First-principles data

## zinc-blende GeSi (space group F-43m), (110) surface
HSE06, as a correction to r2SCAN+rVV10 results
ionisation energy calculated with HSE06: 5.13 eV
HSE06 electron affinity of the most stable surface: 4.04 eV

## tetragonal CsMg4P3 (001) (space group P4/mmm, #123), atoms: as cut, against: water
HSE06, as a correction to r2SCAN+rVV10 results
ionisation energy calculated with HSE06: 1.92 eV
HSE06 electron affinity: -0.10 eV